Calculated properties

BaMgSi in P4/nmm, r2SCAN structure / HSE06 + Boltzmann transport with a constant mean free path (remark: not checked against measurements; its Fermi surface is small, so slight doping could change this greatly) / transverse Lorentz-force magnetoresistance Δρ/ρ (mean over three axes, B × MFP = 100 T nm) 3.1 % / transverse Lorentz-force magnetoresistance Δρ/ρ (mean over three axes, B × MFP = 1000 T nm) 99 % / orbital contribution to the longitudinal magnetoresistance at Bλ = 100 T nm, averaged over x, y and z 0.80 % / orbital contribution to the longitudinal magnetoresistance at Bλ = 1000 T nm, averaged over x, y and z 5.6 %
Li5Ni3N3 in P-62m, r2SCAN structure / r2SCAN + Boltzmann transport with a constant mean free path (remark: not checked against measurements) / transverse Lorentz-force magnetoresistance Δρ/ρ (mean over three axes, B × MFP = 100 T nm) 1.4 % / transverse Lorentz-force magnetoresistance Δρ/ρ (mean over three axes, B × MFP = 1000 T nm) 71 % / orbital contribution to the longitudinal magnetoresistance at Bλ = 100 T nm, averaged over x, y and z 0.98 % / orbital contribution to the longitudinal magnetoresistance at Bλ = 1000 T nm, averaged over x, y and z 36 %
ZrRhGa in P-62m, r²SCAN geometry / r2SCAN + Boltzmann transport with a constant mean free path (remark: not checked against measurements) / transverse Lorentz-force magnetoresistance Δρ/ρ (mean over three axes, B × MFP = 100 T nm) 1.5 % / transverse Lorentz-force magnetoresistance Δρ/ρ (mean over three axes, B × MFP = 1000 T nm) 43 % / orbital contribution to the longitudinal magnetoresistance at Bλ = 100 T nm, averaged over x, y and z 0.52 % / orbital contribution to the longitudinal magnetoresistance at Bλ = 1000 T nm, averaged over x, y and z 13 %
YGe3 in Cmcm, at the r2SCAN equilibrium geometry, lattice constants ordered c < a < b / LAK + Boltzmann transport with a constant mean free path (remark: not checked against measurements) / transverse Lorentz-force magnetoresistance Δρ/ρ (mean over three axes, B × MFP = 100 T nm) 3.0 % / transverse Lorentz-force magnetoresistance Δρ/ρ (mean over three axes, B × MFP = 1000 T nm) 62 % / orbital contribution to the longitudinal magnetoresistance at Bλ = 100 T nm, averaged over x, y and z 1.6 % / orbital contribution to the longitudinal magnetoresistance at Bλ = 1000 T nm, averaged over x, y and z 28 %
Rh3Tl2S2 in R-3m, r²SCAN geometry / LAK + Boltzmann transport with a constant mean free path (remark: not checked against measurements) / transverse Lorentz-force magnetoresistance Δρ/ρ (mean over three axes, B × MFP = 100 T nm) 0.49 % / transverse Lorentz-force magnetoresistance Δρ/ρ (mean over three axes, B × MFP = 1000 T nm) 17 % / orbital contribution to the longitudinal magnetoresistance at Bλ = 100 T nm, averaged over x, y and z 0.40 % / orbital contribution to the longitudinal magnetoresistance at Bλ = 1000 T nm, averaged over x, y and z 13 %
Ru2Al3 in I4/mmm, r²SCAN geometry / PBEsol + Boltzmann transport with a constant mean free path (remark: not checked against measurements) / transverse Lorentz-force magnetoresistance Δρ/ρ (mean over three axes, B × MFP = 100 T nm) 0.71 % / transverse Lorentz-force magnetoresistance Δρ/ρ (mean over three axes, B × MFP = 1000 T nm) 26 % / orbital contribution to the longitudinal magnetoresistance at Bλ = 100 T nm, averaged over x, y and z 0.14 % / orbital contribution to the longitudinal magnetoresistance at Bλ = 1000 T nm, averaged over x, y and z 7.2 %
La4Al5Br2 in Cmmm, at the r2SCAN equilibrium geometry, lattice constants ordered c < a < b / PBEsol + Boltzmann transport with a constant mean free path (remark: not checked against measurements) / transverse Lorentz-force magnetoresistance Δρ/ρ (mean over three axes, B × MFP = 100 T nm) 4.3 % / transverse Lorentz-force magnetoresistance Δρ/ρ (mean over three axes, B × MFP = 1000 T nm) 91 % / orbital contribution to the longitudinal magnetoresistance at Bλ = 100 T nm, averaged over x, y and z 2.0 % / orbital contribution to the longitudinal magnetoresistance at Bλ = 1000 T nm, averaged over x, y and z 29 %
W5Si3 in I4/mcm, r²SCAN geometry / PBEsol + Boltzmann transport with a constant mean free path (remark: not checked against measurements) / transverse Lorentz-force magnetoresistance Δρ/ρ (mean over three axes, B × MFP = 100 T nm) 2.2 % / transverse Lorentz-force magnetoresistance Δρ/ρ (mean over three axes, B × MFP = 1000 T nm) 57 % / orbital contribution to the longitudinal magnetoresistance at Bλ = 100 T nm, averaged over x, y and z 0.82 % / orbital contribution to the longitudinal magnetoresistance at Bλ = 1000 T nm, averaged over x, y and z 13 %
Hf5Si3 in P63/mcm, r²SCAN geometry / LAK + Boltzmann transport with a constant mean free path (remark: not checked against measurements) / transverse Lorentz-force magnetoresistance Δρ/ρ (mean over three axes, B × MFP = 100 T nm) 2.5 % / transverse Lorentz-force magnetoresistance Δρ/ρ (mean over three axes, B × MFP = 1000 T nm) 44 % / orbital contribution to the longitudinal magnetoresistance at Bλ = 100 T nm, averaged over x, y and z 1.1 % / orbital contribution to the longitudinal magnetoresistance at Bλ = 1000 T nm, averaged over x, y and z 15 %
LuPtSi in Pnma, after r2SCAN structural relaxation, unit cell with b < a < c / r2SCAN + Boltzmann transport with a constant mean free path (remark: not checked against measurements) / transverse Lorentz-force magnetoresistance Δρ/ρ (mean over three axes, B × MFP = 100 T nm) 2.3 % / transverse Lorentz-force magnetoresistance Δρ/ρ (mean over three axes, B × MFP = 1000 T nm) 49 % / orbital contribution to the longitudinal magnetoresistance at Bλ = 100 T nm, averaged over x, y and z 1.4 % / orbital contribution to the longitudinal magnetoresistance at Bλ = 1000 T nm, averaged over x, y and z 25 %
Ti3Rh2In3 in P-62m, r2SCAN structure / r2SCAN + spin-orbit coupling + Boltzmann transport with a constant mean free path (remark: not checked against measurements) / transverse Lorentz-force magnetoresistance Δρ/ρ (mean over three axes, B × MFP = 100 T nm) 2.3 % / transverse Lorentz-force magnetoresistance Δρ/ρ (mean over three axes, B × MFP = 1000 T nm) 69 % / orbital contribution to the longitudinal magnetoresistance at Bλ = 100 T nm, averaged over x, y and z 0.72 % / orbital contribution to the longitudinal magnetoresistance at Bλ = 1000 T nm, averaged over x, y and z 11 %
HfPdGa in P-62c, r2SCAN structure / HSE06 + Boltzmann transport with a constant mean free path (remark: not checked against measurements) / transverse Lorentz-force magnetoresistance Δρ/ρ (mean over three axes, B × MFP = 100 T nm) 2.1 % / transverse Lorentz-force magnetoresistance Δρ/ρ (mean over three axes, B × MFP = 1000 T nm) 51 % / orbital contribution to the longitudinal magnetoresistance at Bλ = 100 T nm, averaged over x, y and z 1.1 % / orbital contribution to the longitudinal magnetoresistance at Bλ = 1000 T nm, averaged over x, y and z 27 %
Li2AuTl in F-43m, r²SCAN geometry / r2SCAN + spin-orbit coupling + Boltzmann transport with a constant mean free path (remark: not checked against measurements; the lattice has imaginary phonons at 295 K in one or more functionals) / transverse Lorentz-force magnetoresistance Δρ/ρ (mean over three axes, B × MFP = 100 T nm) 0.24 % / transverse Lorentz-force magnetoresistance Δρ/ρ (mean over three axes, B × MFP = 1000 T nm) 15 % / orbital contribution to the longitudinal magnetoresistance at Bλ = 100 T nm, averaged over x, y and z 0.16 % / orbital contribution to the longitudinal magnetoresistance at Bλ = 1000 T nm, averaged over x, y and z 9.6 %
BaCu2P4 in Fddd, r2SCAN-relaxed structure, a < b < c / LAK + Boltzmann transport with a constant mean free path (remark: not checked against measurements) / transverse Lorentz-force magnetoresistance Δρ/ρ (mean over three axes, B × MFP = 100 T nm) 1.6 % / transverse Lorentz-force magnetoresistance Δρ/ρ (mean over three axes, B × MFP = 1000 T nm) 120 % / orbital contribution to the longitudinal magnetoresistance at Bλ = 100 T nm, averaged over x, y and z 0.12 % / orbital contribution to the longitudinal magnetoresistance at Bλ = 1000 T nm, averaged over x, y and z 3.0 %
Sr2Bi3 in Pnna, crystal structure from r²SCAN, lattice constants ordered c < b < a / r2SCAN + spin-orbit coupling + Boltzmann transport with a constant mean free path (remark: not checked against measurements; without dispersion, so weakly bound layers or chains may lie too far apart) / transverse Lorentz-force magnetoresistance Δρ/ρ (mean over three axes, B × MFP = 100 T nm) 2.7 % / transverse Lorentz-force magnetoresistance Δρ/ρ (mean over three axes, B × MFP = 1000 T nm) 110 % / orbital contribution to the longitudinal magnetoresistance at Bλ = 100 T nm, averaged over x, y and z 0.54 % / orbital contribution to the longitudinal magnetoresistance at Bλ = 1000 T nm, averaged over x, y and z 5.1 %
L12 LaTl3, r²SCAN geometry / LAK + Boltzmann transport with a constant mean free path (remark: not checked against measurements) / transverse Lorentz-force magnetoresistance Δρ/ρ (mean over three axes, B × MFP = 100 T nm) 3.9 % / transverse Lorentz-force magnetoresistance Δρ/ρ (mean over three axes, B × MFP = 1000 T nm) 62 % / orbital contribution to the longitudinal magnetoresistance at Bλ = 100 T nm, averaged over x, y and z 2.2 % / orbital contribution to the longitudinal magnetoresistance at Bλ = 1000 T nm, averaged over x, y and z 32 %
LaPtIn in P-62m, r²SCAN geometry / r2SCAN + spin-orbit coupling + Boltzmann transport with a constant mean free path (remark: not checked against measurements) / transverse Lorentz-force magnetoresistance Δρ/ρ (mean over three axes, B × MFP = 100 T nm) 2.0 % / transverse Lorentz-force magnetoresistance Δρ/ρ (mean over three axes, B × MFP = 1000 T nm) 61 % / orbital contribution to the longitudinal magnetoresistance at Bλ = 100 T nm, averaged over x, y and z 1.0 % / orbital contribution to the longitudinal magnetoresistance at Bλ = 1000 T nm, averaged over x, y and z 21 %
LaRu4P12 in Im-3, r2SCAN structure / r2SCAN + Boltzmann transport with a constant mean free path (remark: not checked against measurements) / transverse Lorentz-force magnetoresistance Δρ/ρ (mean over three axes, B × MFP = 100 T nm) 0.92 % / transverse Lorentz-force magnetoresistance Δρ/ρ (mean over three axes, B × MFP = 1000 T nm) 29 % / orbital contribution to the longitudinal magnetoresistance at Bλ = 100 T nm, averaged over x, y and z 0.49 % / orbital contribution to the longitudinal magnetoresistance at Bλ = 1000 T nm, averaged over x, y and z 15 %
Ag3Sb in Pmmn, geometry optimized at the r²SCAN level, axis convention a < c < b / HSE06 + Boltzmann transport with a constant mean free path (remark: not checked against measurements) / transverse Lorentz-force magnetoresistance Δρ/ρ (mean over three axes, B × MFP = 100 T nm) 4.3 % / transverse Lorentz-force magnetoresistance Δρ/ρ (mean over three axes, B × MFP = 1000 T nm) 120 % / orbital contribution to the longitudinal magnetoresistance at Bλ = 100 T nm, averaged over x, y and z 1.7 % / orbital contribution to the longitudinal magnetoresistance at Bλ = 1000 T nm, averaged over x, y and z 27 %
La4Sb3 in I-43d, r2SCAN structure / PBEsol + Boltzmann transport with a constant mean free path (remark: not checked against measurements; without dispersion, so weakly bound layers or chains may lie too far apart) / transverse Lorentz-force magnetoresistance Δρ/ρ (mean over three axes, B × MFP = 100 T nm) 2.5 % / transverse Lorentz-force magnetoresistance Δρ/ρ (mean over three axes, B × MFP = 1000 T nm) 63 % / orbital contribution to the longitudinal magnetoresistance at Bλ = 100 T nm, averaged over x, y and z 1.4 % / orbital contribution to the longitudinal magnetoresistance at Bλ = 1000 T nm, averaged over x, y and z 13 %
Nb3Ru5B2 in P4/mbm, r²SCAN geometry / r2SCAN + spin-orbit coupling + Boltzmann transport with a constant mean free path (remark: not checked against measurements) / transverse Lorentz-force magnetoresistance Δρ/ρ (mean over three axes, B × MFP = 100 T nm) 2.0 % / transverse Lorentz-force magnetoresistance Δρ/ρ (mean over three axes, B × MFP = 1000 T nm) 41 % / orbital contribution to the longitudinal magnetoresistance at Bλ = 100 T nm, averaged over x, y and z 0.25 % / orbital contribution to the longitudinal magnetoresistance at Bλ = 1000 T nm, averaged over x, y and z 5.2 %
Re3Ge7 in Cmcm, r2SCAN-relaxed structure, a < b < c / LAK + Boltzmann transport with a constant mean free path (remark: not checked against measurements) / transverse Lorentz-force magnetoresistance Δρ/ρ (mean over three axes, B × MFP = 100 T nm) 1.3 % / transverse Lorentz-force magnetoresistance Δρ/ρ (mean over three axes, B × MFP = 1000 T nm) 77 % / orbital contribution to the longitudinal magnetoresistance at Bλ = 100 T nm, averaged over x, y and z 0.090 % / orbital contribution to the longitudinal magnetoresistance at Bλ = 1000 T nm, averaged over x, y and z 2.3 %
ZrCuSiP in P4/nmm, r²SCAN geometry / LAK + Boltzmann transport with a constant mean free path (remark: not checked against measurements) / transverse Lorentz-force magnetoresistance Δρ/ρ (mean over three axes, B × MFP = 100 T nm) 2.7 % / transverse Lorentz-force magnetoresistance Δρ/ρ (mean over three axes, B × MFP = 1000 T nm) 100 % / orbital contribution to the longitudinal magnetoresistance at Bλ = 100 T nm, averaged over x, y and z 1.6 % / orbital contribution to the longitudinal magnetoresistance at Bλ = 1000 T nm, averaged over x, y and z 52 %
D03 LaMg3, r²SCAN geometry / LAK + Boltzmann transport with a constant mean free path (remark: not checked against measurements) / transverse Lorentz-force magnetoresistance Δρ/ρ (mean over three axes, B × MFP = 100 T nm) 0.41 % / transverse Lorentz-force magnetoresistance Δρ/ρ (mean over three axes, B × MFP = 1000 T nm) 20 % / orbital contribution to the longitudinal magnetoresistance at Bλ = 100 T nm, averaged over x, y and z 0.47 % / orbital contribution to the longitudinal magnetoresistance at Bλ = 1000 T nm, averaged over x, y and z 22 %
Ti2P in P-62m, r²SCAN geometry / r2SCAN + Boltzmann transport with a constant mean free path (remark: not checked against measurements) / transverse Lorentz-force magnetoresistance Δρ/ρ (mean over three axes, B × MFP = 100 T nm) 1.8 % / transverse Lorentz-force magnetoresistance Δρ/ρ (mean over three axes, B × MFP = 1000 T nm) 52 % / orbital contribution to the longitudinal magnetoresistance at Bλ = 100 T nm, averaged over x, y and z 0.84 % / orbital contribution to the longitudinal magnetoresistance at Bλ = 1000 T nm, averaged over x, y and z 17 %
Li2IrGa in F-43m, r²SCAN geometry / HSE06 + Boltzmann transport with a constant mean free path (remark: not checked against measurements) / transverse Lorentz-force magnetoresistance Δρ/ρ (mean over three axes, B × MFP = 100 T nm) 0.56 % / transverse Lorentz-force magnetoresistance Δρ/ρ (mean over three axes, B × MFP = 1000 T nm) 20 % / orbital contribution to the longitudinal magnetoresistance at Bλ = 100 T nm, averaged over x, y and z 0.23 % / orbital contribution to the longitudinal magnetoresistance at Bλ = 1000 T nm, averaged over x, y and z 5.4 %
Lu2Ni2Al in Immm, r2SCAN structure, axes a < b < c / r2SCAN + Boltzmann transport with a constant mean free path (remark: not checked against measurements) / transverse Lorentz-force magnetoresistance Δρ/ρ (mean over three axes, B × MFP = 100 T nm) 1.8 % / transverse Lorentz-force magnetoresistance Δρ/ρ (mean over three axes, B × MFP = 1000 T nm) 43 % / orbital contribution to the longitudinal magnetoresistance at Bλ = 100 T nm, averaged over x, y and z 0.94 % / orbital contribution to the longitudinal magnetoresistance at Bλ = 1000 T nm, averaged over x, y and z 20 %
TiRe in Pm-3m, r²SCAN geometry / r2SCAN + spin-orbit coupling + Boltzmann transport with a constant mean free path (remark: not checked against measurements) / transverse Lorentz-force magnetoresistance Δρ/ρ (mean over three axes, B × MFP = 100 T nm) 0.17 % / transverse Lorentz-force magnetoresistance Δρ/ρ (mean over three axes, B × MFP = 1000 T nm) 9.1 % / orbital contribution to the longitudinal magnetoresistance at Bλ = 100 T nm, averaged over x, y and z 0.023 % / orbital contribution to the longitudinal magnetoresistance at Bλ = 1000 T nm, averaged over x, y and z 0.84 %
Y5Ru2 in C2/c, r2SCAN-relaxed structure, b < c < a / r2SCAN + Boltzmann transport with a constant mean free path (remark: not checked against measurements) / transverse Lorentz-force magnetoresistance Δρ/ρ (mean over three axes, B × MFP = 100 T nm) 5.6 % / transverse Lorentz-force magnetoresistance Δρ/ρ (mean over three axes, B × MFP = 1000 T nm) 110 % / orbital contribution to the longitudinal magnetoresistance at Bλ = 100 T nm, averaged over x, y and z 3.0 % / orbital contribution to the longitudinal magnetoresistance at Bλ = 1000 T nm, averaged over x, y and z 47 %
SrAu2In2 in Pnma, after r2SCAN structural relaxation, unit cell with b < a < c / LAK + Boltzmann transport with a constant mean free path (remark: not checked against measurements) / transverse Lorentz-force magnetoresistance Δρ/ρ (mean over three axes, B × MFP = 100 T nm) 5.6 % / transverse Lorentz-force magnetoresistance Δρ/ρ (mean over three axes, B × MFP = 1000 T nm) 110 % / orbital contribution to the longitudinal magnetoresistance at Bλ = 100 T nm, averaged over x, y and z 2.6 % / orbital contribution to the longitudinal magnetoresistance at Bλ = 1000 T nm, averaged over x, y and z 34 %
LuRhIn in Pnma, r2SCAN structure, axes b < a < c / r2SCAN + Boltzmann transport with a constant mean free path (remark: not checked against measurements) / transverse Lorentz-force magnetoresistance Δρ/ρ (mean over three axes, B × MFP = 100 T nm) 1.9 % / transverse Lorentz-force magnetoresistance Δρ/ρ (mean over three axes, B × MFP = 1000 T nm) 47 % / orbital contribution to the longitudinal magnetoresistance at Bλ = 100 T nm, averaged over x, y and z 1.1 % / orbital contribution to the longitudinal magnetoresistance at Bλ = 1000 T nm, averaged over x, y and z 23 %
CaCdGe in P-62m, r²SCAN geometry / LAK + Boltzmann transport with a constant mean free path (remark: not checked against measurements; its Fermi surface is small, so slight doping could change this greatly) / transverse Lorentz-force magnetoresistance Δρ/ρ (mean over three axes, B × MFP = 100 T nm) 8.5 % / transverse Lorentz-force magnetoresistance Δρ/ρ (mean over three axes, B × MFP = 1000 T nm) 450 % / orbital contribution to the longitudinal magnetoresistance at Bλ = 100 T nm, averaged over x, y and z 2.6 % / orbital contribution to the longitudinal magnetoresistance at Bλ = 1000 T nm, averaged over x, y and z 21 %